DFT results

We ran revPBE+D3(BJ) on β-Ge3N4 (P63/m) and found that its cell volume per atom is 12.5 A^3/atom.